Simulation summary

ordered AlP0.5As0.5 in R3m, no. 160 (using the Ga2PAs cell parameters) was studied in PBE, where its lowest optical phonon at the zone centre (negative if imaginary) equals 90.76 cm⁻¹, its mean electronic relative permittivity equals 8.809, its long-wavelength refractive index (mean over directions) equals 2.968 and its birefringence (extraordinary less ordinary index) equals -0.002. Within PBE, HfO2 in P42/nmc, no. 137 (under uniaxial strain of +3% in the [100] direction) is found to have a lowest optical phonon at the zone centre (negative if imaginary) of -111.0 cm⁻¹. wurtzite AlP in P63mc, no. 186 (under uniaxial strain of +1% in the [1-100] direction) was studied in PET-OMAD-S (machine-learned potential), where its lowest optical phonon at the zone centre (negative if imaginary) equals 95.94 cm⁻¹. Within Stillinger-Weber (force field), Zn2SSe in P3m1 (at 3 GPa) is found to have a lowest optical phonon at the zone centre (negative if imaginary) of 60.03 cm⁻¹.